First-principles data

[r2SCAN and r2SCAN+rVV10] rhombohedral C9H6N12S4Zn4 (No. 160): electronic permittivity = 3.19, refractive index = 1.79, birefringence = 0.201, reflectance below the gap = 0.080, electronic polarisability = 45.9 Å³ per formula unit, highest polar longitudinal frequency = 3251 cm-1
[DFT-r2SCAN] Ba2CuWO6 (I4/mmm): vibrational free energy (50 K) = 56 meV/atom, vibrational free energy (100 K) = 53 meV/atom, vibrational free energy (200 K) = 41 meV/atom, vibrational free energy (298 K) = 20 meV/atom, vibrational free energy (600 K) = -82 meV/atom, vibrational free energy (1000 K) = -275 meV/atom
[DFT-r2SCAN] monoclinic Eu2(CN2)Cl2 (No. 12): rms displacement along one axis at 0 K (Eu) = 0.038 Å, rms displacement along one axis at 0 K (C) = 0.058 Å, rms displacement along one axis at 0 K (N) = 0.064 Å, rms displacement along one axis at 0 K (Cl) = 0.059 Å
[DFT-r2SCAN] Zn2SiO4 (Pbca): static dielectric constant = 8.1; vs measured: Zn2SiO4 (willemite, R-3): static permittivity 6.6 (ceramic, microwave frequency)
[DFT-r2SCAN] marcasite iron disulphide (No. 58), evaluated at temperature T = 300 K: lattice thermal conductivity within one 100 nm grain (a) = 30 W/(m K), lattice thermal conductivity within one 100 nm grain (b) = 31 W/(m K), lattice thermal conductivity within one 100 nm grain (c) = 44 W/(m K)
[DFT-r2SCAN] tetragonal MgInAlS4 (No. 82): elastic constant (C11) = 54.4 GPa, elastic constant (C12) = 26.2 GPa, elastic constant (C13) = 34.3 GPa, elastic constant (C33) = 51.9 GPa, elastic constant (C44) = 30.5 GPa, elastic constant (C66) = 25.0 GPa
[r2SCAN+rVV10] BaSeS3 (Pnma), at 300 K: lattice thermal conductivity = 1.2 W/(m K), isotopically pure lattice thermal conductivity = 1.2 W/(m K), lattice thermal conductivity in 100 nm grains = 0.96 W/(m K), lattice thermal diffusivity = 0.83 mm²/s, isochoric heat capacity = 1.46 MJ/(m³ K), heat capacity weighted anharmonic linewidth percent of frequency = 3.5
[DFT-r2SCAN] monoclinic Li2SO4·H2O (No. 4): rms displacement at 298 K (S, a) = 0.104 Å, rms displacement at 298 K (S, b) = 0.099 Å, rms displacement at 298 K (S, c) = 0.094 Å, rms displacement at 298 K (O, a) = 0.135 Å, rms displacement at 298 K (O, b) = 0.137 Å, rms displacement at 298 K (O, c) = 0.133 Å
[DFT-r2SCAN] monoclinic NaSr2PuO6 (No. 14): vibrational free energy (50 K) = 54 meV/atom, vibrational free energy (100 K) = 51 meV/atom, vibrational free energy (200 K) = 39 meV/atom, vibrational free energy (298 K) = 18 meV/atom, vibrational free energy (600 K) = -86 meV/atom, vibrational free energy (1000 K) = -279 meV/atom
[DFT-r2SCAN] orthorhombic Yb2Ni3B6 (No. 65): net magnetic moment = 0.00 μB/atom
[r2SCAN with spin–orbit coupling] Ca5Ta4O15 (P-3m1), electrons: highest power factor over relaxation time (300 K) = 8.0 ×10¹⁰ W/(m K² s), highest power factor over relaxation time (600 K) = 23 ×10¹⁰ W/(m K² s), highest power factor over relaxation time (900 K) = 37 ×10¹⁰ W/(m K² s)
[HSE06 with spin–orbit coupling] stannite Cu2HgGeS4 (I-42m), electrons: highest power factor over relaxation time (300 K) = 1.5 ×10¹⁰ W/(m K² s), highest power factor over relaxation time (600 K) = 6.1 ×10¹⁰ W/(m K² s), highest power factor over relaxation time (900 K) = 15 ×10¹⁰ W/(m K² s)
[DFT-r2SCAN] tetragonal Ra3In2O5Cl2 (No. 139): highest phonon frequency = 712 cm-1, highest longitudinal phonon frequency at gamma = 712 cm-1, mean phonon frequency = 209 cm-1, Debye temperature of the mean phonon frequency = 401 K, widest phonon gap = 87 cm-1, zero point energy = 38.9 meV/atom
[DFT-r2SCAN] triclinic Pr2(C2O4)(HPO3)2·4H2O (No. 2) (remark: The zero-point shift is larger than 1.5 eV, far beyond any that we have tested, so it's doubtful; By 300 K the gap moves by over half of itself, which is too much for a theory of second order): band edge's slope at 300 K (valence edge at a fixed lattice) = 0.99 meV/K, band edge's zero point shift (valence edge at a fixed lattice) = 804 meV, band edge's shift at 300 K (valence edge at a fixed lattice) = 1021 meV
[DFT-r2SCAN] tetragonal Ce3Ni2B2N3 (No. 139): highest mode slope = 3.2 cm-1/GPa, highest mode Gruneisen parameter = 0.54, least Gruneisen parameter of modes from 50 cm-1 = 0.49, bulk modulus = 157 GPa
[DFT-r2SCAN] monoclinic Ag5OF5 (No. 12) (remark: has imaginary modes): most imaginary phonon frequency = -83 cm-1
[DFT-r2SCAN] Ag3MoO3F3 (R3): highest phonon frequency = 863 cm-1, highest longitudinal phonon frequency at gamma = 862 cm-1
[r2SCAN with spin–orbit coupling] rhombohedral Ba3YScS6 (No. 167), hole carriers: Seebeck coefficient at 300 K (doping 1e+18 per cm³) = 664 μV/K, Seebeck coefficient at 300 K (doping 1e+19 per cm³) = 467 μV/K, Seebeck coefficient at 300 K (doping 1e+20 per cm³) = 280 μV/K, Seebeck coefficient at 300 K (doping 1e+21 per cm³) = 128 μV/K
[r2SCAN with spin–orbit coupling] orthorhombic BaTeF6 (No. 43), n-type carriers (remark: The electrons are so heavy that they may hop rather than move in bands, which the calculation assumes): highest power factor over relaxation time (300 K) = 4.4 ×10¹⁰ W/(m K² s), highest power factor over relaxation time (600 K) = 5.3 ×10¹⁰ W/(m K² s), highest power factor over relaxation time (900 K) = 5.1 ×10¹⁰ W/(m K² s)
[DFT-r2SCAN] orthorhombic BeSnAsP (No. 24): static dielectric constant = 12.5
[DFT-r2SCAN] monoclinic Ge(SeO3)2 (No. 14): vibrational free energy (50 K) = 75 meV/atom, vibrational free energy (100 K) = 74 meV/atom, vibrational free energy (200 K) = 65 meV/atom, vibrational free energy (298 K) = 50 meV/atom, vibrational free energy (600 K) = -31 meV/atom, vibrational free energy (1000 K) = -193 meV/atom
[DFT-r2SCAN] Ba3SrIrO6 (R-3c) (remark: may be too low, without LO-TO splitting): highest phonon frequency = 558 cm-1
[r2SCAN with spin–orbit coupling] orthorhombic SrSnSeS (No. 25) (remark: The undoped crystal's own electrons and holes change the coefficient by 10 μV/K or more up to 10¹⁸ per cm³ at 600 K and up to 10¹⁹ at 900 K, and the second set's often at heavier doping and lower temperature too. Those values hang on the gap, and on giving electrons and holes the same relaxation time. r2SCAN usually makes a gap too narrow. HSE06 gives these bands a gap of 0.47 eV): undoped conductivity over relaxation time (a, 300 K) = 0.0014 ×10¹⁸ per Ω m s, undoped conductivity over relaxation time (a, 600 K) = 0.086 ×10¹⁸ per Ω m s, undoped conductivity over relaxation time (a, 900 K) = 0.48 ×10¹⁸ per Ω m s, undoped conductivity over relaxation time (b, 300 K) = 0.0023 ×10¹⁸ per Ω m s, undoped conductivity over relaxation time (b, 600 K) = 0.16 ×10¹⁸ per Ω m s, undoped conductivity over relaxation time (b, 900 K) = 0.85 ×10¹⁸ per Ω m s
[r2SCAN+U] BiFe(BO3)2 (R-3), at 300 K: lattice thermal conductivity = 4.9 W/(m K), isotopically pure lattice thermal conductivity = 4.9 W/(m K), lattice thermal conductivity in 100 nm grains = 3.5 W/(m K), lattice thermal diffusivity = 1.9 mm²/s, isochoric heat capacity = 2.51 MJ/(m³ K), heat capacity weighted anharmonic linewidth percent of frequency = 2.4
[DFT-r2SCAN] orthorhombic MgZnNI (No. 62), evaluated at temperature T = 600 K: frequency below which heat is carried (50%) = 48 cm-1, frequency below which heat is carried (90%) = 350 cm-1
[r2SCAN+rVV10 and r2SCAN] monoclinic Cu2SiTe3 (No. 9): electron Frohlich coupling = 0.064, electron polaron binding = 1.9 meV, electron polaron mass = 0.29 m_e, hole Frohlich coupling = 0.066, hole polaron binding = 2.0 meV, mean longitudinal polar phonon = 29 meV
[DFT-r2SCAN] tetragonal Cu2BeSiSe4 (No. 121), evaluated at temperature T = 300 K: cubic forces at classical thermal displacements percent of harmonic = 19, four phonon percent of heat carrying phonons scattering = 12, tunnelling percent of conductivity = 2
[DFT-r2SCAN] double perovskite NaLa2OsO6, evaluated at temperature T = 600 K: frequency below which heat is carried in 100 nm grains (50%) = 55 cm-1, frequency below which heat is carried in 100 nm grains (90%) = 148 cm-1
[r2SCAN+U] manganocolumbite (manganese niobate), evaluated at temperature T = 600 K: lattice thermal conductivity (a) = 2.5 W/(m K), lattice thermal conductivity (b) = 2.5 W/(m K), lattice thermal conductivity (c) = 3.9 W/(m K)
[DFT-r2SCAN] orthorhombic calcium zinc oxysulfide (CaZnOS) (No. 36), evaluated at temperature T = 600 K: cubic forces at classical thermal displacements percent of harmonic = 30, four phonon percent of heat carrying phonons scattering = 11, tunnelling percent of conductivity = 7
[DFT-r2SCAN] hexagonal calcia (CaO) (No. 194): mean phonon frequency (Ca) = 241 cm-1, mean phonon frequency (O) = 348 cm-1
[DFT-r2SCAN] rhombohedral Mg2GaSbO6 (No. 146): isochoric specific heat at 298 K = 0.541 J/(g K)